First-principles data

Crystal & Space group & Theory & Remark & Formation energy from the elements [eV atom⁻¹] & expt. \\
\hline
W₂N₃Cl₃ & No. 6 & rVV10 & - & -0.52 & - \\
AlPt₇ & No. 225 & DFT-r2SCAN & - & -0.35 & - \\
Ga₆In₆NiGd₄ & No. 229 & PBE+U & - & -0.43 & - \\
GaPt₄Y₄ & No. 12 & SevenNet-0 (machine-learned potential) & - & -1.20 & - \\
Cu2SiP2 & I-42d & mBEEF & doubtful: it includes the strain energy of another functional's geometry & -0.11 & - \\
Al₃Mn₄Hf₂ & No. 164 & PET-OMat-S (machine-learned potential) & - & -0.26 & - \\
SnSb₄Te₇ & No. 164 & DFT-HSE06 & doubtful: it includes the strain energy of another functional's geometry & -0.15 & formation enthalpy = -202.4 kJ/mol (298 K, EMF measurements) \\
Ba₅Si & No. 123 & PET-OMat-S (machine-learned potential) & - & -0.05 & - \\
WPd12 & Im-3 & PET-OMat-S (machine-learned potential) & - & -0.04 & - \\
InAlAg₂STe₃ & No. 1 & DFT-PBEsol & - & -0.32 & - \\
U2Fe3Sn & P63/mmc & BEEF-vdW & doubtful: it includes the strain energy of another functional's geometry & -0.04 & - \\
Fe2Ni3Ge & P-3m1 & DFT-r2SCAN & - & -0.10 & - \\
Au₂La₃ & No. 139 & r2SCAN+SOC & - & -0.69 & - \\
Cu₂MgF₁₂ & No. 115 & r2SCAN+D3(BJ) & doubtful & -1.39 & - \\
Sr2TaNbN2O4 & P4cc & DFT-r2SCAN & - & -2.63 & - \\
LiTi & No. 129 & DFT-r2SCAN & - & 0.11 & - \\
SbGaH₆ & No. 225 & DFT-PBEsol & - & 0.32 & - \\
CeP₅ & No. 11 & PET-OMat-S (machine-learned potential) & - & -0.54 & - \\
CoPt3 & I4/mmm & DFT (LDA) & - & -0.02 & - \\
GaCaAsO & No. 186 & DFT (LDA) & doubtful: it includes the strain energy of another functional's geometry & -1.73 & - \\
UCoGa5 & P4/mmm & DFT (LDA) & - & -0.33 & - \\
MgNb2Pt9 & P4/mmm & SOGGA & doubtful: it includes the strain energy of another functional's geometry & -0.67 & - \\
ZnNa₂SiSe₄ & No. 121 & DFT-HSE06 & - & -0.86 & - \\
GaKSe₂ & No. 122 & DFT-HSE06 & - & -1.05 & - \\
Ga₆N₃PAs₂ & No. 156 & DFT-r2SCAN & - & -0.23 & - \\
Tl₃HgIr₄ & No. 123 & SCAN+rVV10 & - & 0.76 & - \\
AgCu2Sb4 & R-3m & DFT-HSE06 & doubtful: it relaxed to a cell whose proportions differ from the given one's by over 8% & 0.10 & - \\
GaCd₅Mn₂ & No. 55 & DFT-HSE06 & - & 0.02 & - \\
Mo₄W₂Nb₃ & No. 164 & optB86b-vdW & doubtful: it includes the strain energy of another functional's geometry & -0.11 & - \\
Sn₂InAlBa₄Sb₂ & No. 6 & PET-OMAD-S (machine-learned potential) & - & -0.72 & - \\
AlGa₅N₄Sb₂ & No. 156 & PET-OMAD-S (machine-learned potential) & - & -0.36 & - \\
ScGaH4F2 & I4/mmm & SevenNet-0 (machine-learned potential) & - & -1.06 & - \\